Compound	Symmetry	Theory	Remark	Highest Γ-point phonon frequency [cm^-1]
CaZnCdSeO6	R3	MACE-MPA-0 (machine-learned potential)	without LO-TO splitting	662
NiAg3	P4/nmm	EAM (force field)	without LO-TO splitting	232